Computed values

crystal  system  functional  remark  result
amorphous In-Zn-O with In:Zn = 1:5  O atom (bonded to 1 In and 3 Zn; 3.86 Å from the defect) at interstitial H (charge -1; as H on metal; nearest metals Zn at 1.7 Å, Zn at 1.9 Å, Zn at 2.3 Å, Zn at 2.6 Å and Zn at 3.1 Å)  DFT-r2SCAN  such values missed their lab check; a learned potential made the glass; usually not the lowest form at this charge  electric quadrupole coupling constant C_Q of the O-17 nucleus -2.15 MHz; quadrupole asymmetry parameter η 0.71
W(NtBu)2(NMe2)2 adsorbed on bare Ir(111)  coverage 0.63 per nm², intact  r²SCAN+rVV10  this method missed its lab check  E_ad (negative values indicate attraction to the surface) -3.89 eV
amorphous InGaZnO4  Ga atom (bonded to 5 O; 3.04 Å from the defect) at an O vacancy holding one H (charge -1; as H on metal; the missing O was bonded to 1 In, 1 Ga and 1 Zn; nearest metals In at 1.5 Å, Ga at 1.6 Å, Ga at 2.6 Å, Ga at 3.5 Å and Ga at 3.6 Å)  HSE06 on r²SCAN geometries  such values missed their lab check; a learned potential made the glass; the structure isn't a minimum in HSE06; metals trap two of the electrons, and in HSE06 such forms are almost never as stable as charge +1  ⁷¹Ga quadrupole coupling constant (C_Q) 10.1 MHz
an isolated pair of neutral Ti and Lu atoms  lowest electronic state found, relative to the separate atoms  scalar-relativistic PBE0  not checked against measurements  interaction energy at a separation of 0.3 Å 8793.0 eV; interaction energy at a separation of 0.35 Å 5849.7 eV; interaction energy at a separation of 0.4 Å 3987.6 eV; interaction energy at a separation of 0.45 Å 2765.8 eV; interaction energy at a separation of 0.5 Å 1966.7 eV; interaction energy at a separation of 0.6 Å 1066.1 eV